When Ti3MoW2Ge2Si (Amm2) is calculated with HSE, the ΔE$_f$ is -0.48 eV/atom. We ran HSE on Ga$_5$P$_3$Se$_3$ (Pmm2) and found that its ΔE$_f$ is -0.60 eV/atom. We ran r²SCAN on InGa$_2$PSb$_2$ (P3m1) and found that its ΔE$_f$ is -0.20 eV/atom. We ran PBEsol+D3(BJ) on AgAlSiSe$_4$ (I-4) (remark: doubtful: it includes the strain energy of another functional's geometry) and found that its ΔE$_f$ is -0.43 eV/atom. When TiIrZnAl (F-43m) is calculated with RPA@r²SCAN, the ΔE$_f$ is -0.68 eV/atom. When LuLiSSe (R-3m) is calculated with r²SCAN, the ΔE$_f$ is -1.89 eV/atom. When CuAl3As2Te2 (P-4m2) is calculated with GGA-PBEsol, the ΔE$_f$ is -0.35 eV/atom. We ran PET-MAD-S 1.6 (machine-learned potential) on AuPd$_2$In$_3$ (P4/mmm) and found that its ΔE$_f$ is -0.40 eV/atom. We ran PBEsol+D3(BJ) on In$_3$Te (R-3m) (remark: doubtful: it includes the strain energy of another functional's geometry) and found that its ΔE$_f$ is -0.05 eV/atom. When Pt2AgAu (P2/m) is calculated with MS-PBEl, the ΔE$_f$ is -0.01 eV/atom. We ran PET-MAD-S 1.6 (machine-learned potential) on Cu$_2$ZnGeTe$_2$Se$_2$ (P1) and found that its ΔE$_f$ is -0.33 eV/atom. When CsLi$_2$Cl$_2$I (P2$_1$/m) is calculated with r²SCAN+D3(BJ)-ATM+SOC (remark: doubtful: it includes the strain energy of another functional's geometry), the ΔE$_f$ is -2.00 eV/atom. When TaNb$_2$Pt$_3$ (P4/mmm) is calculated with SG4, the ΔE$_f$ is -0.67 eV/atom. When ordered In$_{0.8}$Ga$_{0.2}$P$_{0.2}$As$_{0.8}$ (Imm2) is calculated with PET-OMat-S (machine-learned potential), the ΔE$_f$ is -0.24 eV/atom. When Zr2IrNi3 (R-3m) is calculated with TM (remark: doubtful: it includes the strain energy of another functional's geometry), the ΔE$_f$ is -0.54 eV/atom. We ran vdW-DF3-opt1 on ordered BeZn$_2$STe$_{1.5}$Se$_{0.5}$ (C2) (remark: doubtful: it includes the strain energy of another functional's geometry) and found that its ΔE$_f$ is -0.58 eV/atom.